DD-RSH-CAM predicts that Pb on Mo's site in 2H-MoTe2 [P63/mmc] (remark: this charge state isn't settled) has a distance from the Pb atom to its nearest neighbour, Te (charge +1) of 2.94 Å, a displacement of the Pb atom from the lattice site (charge +1) of 0.11 Å, a distance from the Pb atom to its nearest neighbour, Te (charge 0) of 2.92 Å, a displacement of the Pb atom from the lattice site (charge 0) of 0.14 Å, a distance from the Pb atom to its nearest neighbour, Te (charge -1) of 2.92 Å and a displacement of the Pb atom from the lattice site (charge -1) of 0.18 Å.